An O atom (of a hydroxyl; neighbours Ga at 2.05 Å (which has 5 O), Zn at 2.15 Å (4 O), In at 2.33 Å (5 O); H at 0.972 Å; 0.97 Å from the defect) at interstitial H (charge +1; as a hydroxyl; nearest metals Ga at 2.4 Å, Zn at 2.6 Å, In at 2.7 Å, Ga at 3.2 Å and Zn at 3.3 Å) in a-InGaZnO$_{4}$ (low density, 4.75 g/cc) (broadening width 1 eV, energies corrected to reproduce the experimental peak in ZnO) was studied in r2SCAN with a full core hole (remark: such values missed their lab check; a learned potential made the glass; includes a lasting rearrangement of the glass), where its onset of the O K-edge absorption (where the cross-section reaches 0.25 Mb) equals 533.50 eV, its centroid of the O K-edge absorption (over 528 to 548 eV) equals 539.09 eV, its peak energy of the O K-edge absorption (1st of 2 peaks) equals 536.3 eV and its peak energy of the O K-edge absorption (2nd of 2 peaks) equals 539.1 eV.
A Ga atom (neighbours O at 1.82, 1.85, 1.88 and 1.97 Å; nearest metal Ga at 2.82 Å; 2.32 Å from the defect) at an O vacancy (charge +2; the missing O was bonded to 4 Ga; nearest metals Ga at 2.1 Å, Ga at 2.1 Å, Ga at 2.3 Å, Ga at 2.4 Å and Ga at 3.1 Å) in amorphous Ga2O3 was studied in r2SCAN ΔSCF (remark: not checked against measurements; a learned potential made the glass; without the cell's charged background, about 0.2 eV higher per unit of positive charge), where its core-level Ga 2p binding-energy shift (relative to its element's mean in the defect-free film) equals 0.75 eV.
Within rev-vdW-DF2//r2SCAN+rVV10, the etch step (*Ge)2(*GeH)Si(OH) + HF(g) → (*Ge)2SiF(OH) + *GeH2 (HF breaking the Si-Ge dimer bond) on Si$_{0.5}$Ge$_{0.5}$(100) with each Si–Ge dimer capped by OH at Si and H at Ge, alternating sides along the row (at the Si atom initially bonded to one O (1.66 Å) and three Ge (2.39, 2.39, 2.46 Å), 2.46 Å bond cleaved, 1.22 nm² surface cell) (remark: r2SCAN+rVV10 missed its lab check on barriers; one random arrangement of the alloy) is found to have an activation barrier (from the adsorbed state) of 1.50 eV, a transition-state energy (relative to the separated reactants) of 0.87 eV and a reverse barrier of 2.15 eV.
F on O's site next to Y on Zr's site in monoclinic ZrO2 (P21/c) (charge +1, spin 1/2, on the O site with 3 Zr at a mean 2.09 Å, about C1 symmetry, nucleus: O with 3 Zr at 2.05 to 2.18 Å, 2.82 Å from the atom with the most spin) was studied in PBEsol on HSE06 geometries, where its isotropic ¹⁷O hyperfine coupling a equals -4.87 MHz, its axial ¹⁷O hyperfine coupling b (A∥ = a + 2b) equals -10.6 MHz, its quadrupole coupling eQVzz/h of ¹⁷O equals -1.20 MHz and its net spin on the atom (in its Voronoi cell) equals 0.069 electrons.
Within HSE06 on r2SCAN geometries, GaAlAs$_{2}$ (P-4m2) with a substitutional S concentration of 6.8×10²⁰/cm³ (3.12% of As lattice sites) (periodically doped ordered alloy, neutral impurities, r2SCAN cell parameters from before doping, excluding SOC) (remark: not checked against measurements) is found to have an energy of the conduction valley at Γ relative to the band edge (undoped host) of 0.051 eV, a change on doping in the energy of the conduction valley at Γ relative to the band edge of -0.035 eV, an energy of the conduction valley at 0.94 of the way from Γ to M relative to the band edge (undoped host) of 0.254 eV and a change on doping in the energy of the conduction valley at 0.94 of the way from Γ to M relative to the band edge of 0.046 eV.
An O atom (bonded to 3 In; 3.14 Å from the defect) at interstitial H (charge +1; as a hydroxyl; nearest metals In at 2.6 Å, In at 2.8 Å, In at 2.9 Å, In at 2.9 Å and In at 3.1 Å) in amorphous In-Zn-O with In:Zn = 5:1 was studied in DFT-r2SCAN (remark: not checked against measurements; a learned potential made the glass; without the cell's charged background, about 0.2 eV higher per unit of positive charge; with the core hole its sign may differ), where its initial-state O 1s binding-energy shift (relative to its element's mean in the defect-free film) equals -0.41 eV and its initial-state O 1s binding-energy shift (relative to the same atom without the defect) equals 0.13 eV.
Within ωB97M-V/SMD//B3LYP-D4, the second transition state in the aqueous cleavage of the Si-Si bond of SiH2(SiH3)-SiH3 (a cluster model of silicon) by HF2⁻ (2 further explicit waters, etchant at 1 mol/L, associative path; at this point: Si-Si breaks) is found to have a Si-Si Wiberg bond order (bond to the leaving group) of 0.65, an intrinsic atomic orbital charge on the central Si of 0.60 e and an intrinsic atomic orbital charge on the leaving Si of 0.04 e.
Within optB86b-vdW on r2SCAN geometries, Na diffusion via vacancies in Ti$_{2}$CN (I4$_{1}$/amd) (ordered alloy, substitutional on the Ti site, paired with a Ti vacancy) (remark: the same calculation in r2SCAN missed its lab check; diffusion in real samples may be far faster) is found to have an activation energy of diffusion with equilibrium vacancies (against bulk Ti) of 10.05 eV.
Within optB86b-vdW on r2SCAN geometries, Mo diffusion via vacancies in Al (Fm$\bar{3}$m) (on the Al sublattice, in a pair with one Al vacancy) (remark: not checked against measurements) is found to have a migration barrier (in all three dimensions) of 2.16 eV, a top of the highest hop in which the guest moves (above the lowest guest-vacancy pair) of 2.16 eV and a solute-vacancy binding energy (positive if they attract) of -0.05 eV.
gaseous Ni(vtms)(CO)3 (name: tricarbonyl(vinyltrimethylsilane)nickel) was studied in binary-encounter-Bethe (BEB) theory on Hartree-Fock orbitals with an ωB97M-V threshold (remark: not checked against measurements; its ionization threshold is unsure), where its electron-impact ionization rate coefficient (Maxwellian electrons, kT = 2 eV) equals 4.4e-16 m³/s, its electron-impact ionization rate coefficient (Maxwellian electrons, kT = 3 eV) equals 3.4e-15 m³/s, its electron-impact ionization rate coefficient (Maxwellian electrons, kT = 5 eV) equals 2.4e-14 m³/s and its electron-impact ionization rate coefficient (Maxwellian electrons, kT = 10 eV) equals 1.4e-13 m³/s.
Within rev-vdW-DF2, the reaction H2O* + Cl* → HCl* + OH* on Mo(110) precovered with 5.3 Cl per nm² (1.12 nm² cell) (remark: the saddle has no imaginary mode on a rigid slab; the layer rearranges into a higher form than its reference, and a lower one may exist) is found to have a O-H distance in the transition state (breaking bond) of 2.17 Å, a H-Cl distance in the transition state (forming bond) of 1.32 Å, a net Bader charge on the adsorbate in the transition state of -0.60 e and a zero-point correction to the forward barrier of -0.11 eV.
Within r2SCAN molecular dynamics, the recoil ejection of SiF from the surface of chlorine-terminated silicon (111) surface (one Cl per topmost atom) after replacing 5.2 chlorine atoms per square nanometer with fluorine (SiF with 3 Si-Si bonds to the surface given 7.684 eV of translational energy straight out along the normal, its Si starting 2.06 Å under the highest atom, single run in a 1.15 nm² cell at 0 K) is found to have a force pulling the SiF back (at 113.58 fs) of 0.29 eV/Å.
Within DFT-r2SCAN, an O atom (bonded to 1 Ga and 3 Zn; 2.56 Å from the defect) at an O vacancy holding two H (charge +2; as one H on metal and a hydroxyl; the missing O was bonded to 1 Ga and 3 Zn; nearest metals Ga at 1.7 Å, Zn at 2.3 Å, Zn at 2.8 Å, Zn at 3.0 Å and Zn at 3.4 Å) in amorphous Ga-Zn-O with Ga:Zn = 1:2 (remark: such values missed their lab check; a learned potential made the glass) is found to have a quadrupole coupling C_Q of ¹⁷O of -2.57 MHz and a field-gradient asymmetry η of 0.40.
Within r2SCAN+rVV10, the band of the Hf-O stretch of OH bonded to Hf (mixed with the motion of the slab's own bonds; torsion of OH bonded to Hf; one mode per cell) at the reacting site before the step O-H* + HfCl4 → O-HfCl3* + HCl on hydroxylated monoclinic HfO2(-111), with 2.3 terminal OH and 2.3 bridging OH per nm² (1.3 nm² cell) (remark: less sure, as it couples to atoms that were held) is found to have a share of the named motion in the band of 54 %.
Within DFT-r2SCAN, Pca2₁ ZrO$_{2}$ with 6.25% Nd on cation sites, compensated by vacancies on 1.56% of O sites ((001)-oriented film at -2% epitaxial strain, biaxial, one Zr$_{30}$Nd$_{2}$O$_{63}$ special quasirandom structure, uniform switching in which polar layers become spacers and vice versa) (remark: the same calculation in r2SCAN+rVV10 missed its lab check; real films switch at far lower fields) is found to have an intrinsic coercive field from the path's steepest slope (forward) of 8.6 MV/cm and an intrinsic coercive field from the path's steepest slope (backward) of 3.2 MV/cm.
Interstitial H (H$_{\mathrm{i}}$) diffusion in HfB$_{2}$ (P6/mmm) was studied in DFT-r2SCAN (remark: not checked against measurements), where its migration barrier for diffusion in three dimensions (without zero-point energy) equals 1.33 eV and its migration barrier for diffusion in three dimensions (with zero-point energy) equals 1.31 eV.
Within RPBE//rev-vdW-DF2, NH$_{3}$* dissociation to NH$_{2}$* + H* on the (110) face of Al-terminated D0₂₃ (ZrAl3-type) ZrAl$_{3}$ (remark: not checked against measurements) is found to have a reaction energy (each species adsorbed separately) of -0.72 eV.
Within r2SCAN+rVV10 on rescaled r2SCAN geometries, S bound to the N vacancy in MoN (Pnma) (S with 6 Mo and 6 N neighbors, incl. vacancy formation, μ_S from H$_{2}$S with H$_{2}$ released, μ_N from pure N) (remark: not checked against measurements; the defect's cell may have distorted, which slightly raises its energy) is found to have a solution energy (without zero-point energy) of 2.05 eV and a solution energy (with zero-point energy from r2SCAN) of 2.00 eV.
Randomly placed Ga atoms on W sites in W (Im-3m) (12.0 per 100 lattice sites, atoms at rest, averaged over directions) was studied in r2SCAN + Kubo-Greenwood on PBEsol geometries (remark: spin-orbit coupling, which is left out, would probably raise it), where its residual resistivity equals 132 μΩ cm and its residual resistivity per defect concentration equals 11 μΩ cm per % of sites.
Within rev-vdW-DF2, SiCl$_{4}$* on acac-precovered NiSi(111) (mixed Ni–Si termination, 1.9 acac ligands/nm²) (1.54 nm² cell, acac: acetylacetonate) (remark: this method missed its lab check on clean surfaces; the clean surface's cell may differ in width) is found to have a change in adsorption energy from the clean surface (positive if weaker) of -0.11 eV.
a Ga-site vacancy close to the interface of Si$_{3}$N$_{4}$ on the polar Al$_{0.25}$Ga$_{0.75}$N faces (interface 1 (Si$_{3}$N$_{4}$ against metal-polar (0001) Al$_{0.25}$Ga$_{0.75}$N), 3.2 Å into Al$_{0.25}$Ga$_{0.75}$N, bonded to 4 N) was studied in DFT-HSE06 (remark: one site in one model; a metastable level; the defect moves or rebonds away from this site; includes a wider rearrangement of the stack; a broken-symmetry spin state; this method missed its lab check), where its transition level above valence band of Al0.25Ga0.75N (+2/+1) equals 0.89 eV, its transition level below conduction band of Al0.25Ga0.75N (+2/+1) equals 2.83 eV, its transition level above valence band of amorphous Si3N4 (+2/+1) equals 0.11 eV and its transition level below conduction band of amorphous Si3N4 (+2/+1) equals 4.33 eV.
The C–C complex (C$_{\mathrm{O}}$–C$_{\mathrm{O}}$) in corundum (Al$_{2}$O$_{3}$) (charge +1, C1 symmetry, local vibrational mode: the only one, mainly a stretch of C-C) was studied in PBEsol at r2SCAN's lattice (remark: its lab check passed, but had no case like this), where its harmonic wavenumber equals 1510 cm-1.
Be on Ga's site next to a vacancy of N in wurtzite GaN (P63mc) (charge +1, spin 1/2, about C3v symmetry, nucleus: Ga with 4 N at 1.93 to 1.98 Å, 3.08 Å from the atom with the most spin, mean of 6 alike) was studied in DFT-HSE06 (remark: this charge is never the stable one; rough, as it's sensitive to the k-mesh; the isotropic part lacks core polarization), where its principal ⁶⁹Ga hyperfine value (smallest in size) equals 22.7 MHz, its principal ⁶⁹Ga hyperfine value (middle in size) equals 23.1 MHz and its principal ⁶⁹Ga hyperfine value (largest in size) equals 27.1 MHz.
Within ωB97M-V/C-PCM//B3LYP-D4, H$_{3}$O⁺-assisted hydrolysis of MoO$_{2}$(OH)–OMoO$_{2}$OH (a cluster mimicking MoO$_{3}$) at the Mo–O bond in water (explicit solvation by 2 extra waters, 1 molar etchant, hydrolytic mechanism) (remark: this method missed its lab check; includes the metal's uptake of water; the metal may hold too few waters; forms with a further bridge, which can be much lower, were left out) is found to have a Gibbs energy of the reactant complex relative to the separated reactants (25 °C) of 10.5 kJ/mol, a Gibbs energy of the transition state relative to the separated reactants (Mo-O breaks and H transfer, 25 °C) of 28.1 kJ/mol and a Gibbs energy of the product complex relative to the separated reactants (25 °C) of 33.1 kJ/mol.